DFT results

N2H4(a) → NH2NH(a) + H(a) on the Mo(110) surface with a preadsorbed fluorine density of 7.1 atoms/nm² (simulation cell of 1.12 nm² in the surface plane) was studied in r2SCAN+rVV10//rev-vdW-DF2 (remark: not checked against measurements; the layer rearranges into a higher form than its reference, and a lower one may exist), where its reaction energy with each species adsorbed separately equals -0.77 eV. O–Si bond cleavage in adsorbed SiO on Ru(10-15), leaving O* and Si* was studied in r2SCAN+rVV10//rev-vdW-DF2 (remark: not checked against measurements), where its reaction energy with each species adsorbed separately equals -0.21 eV.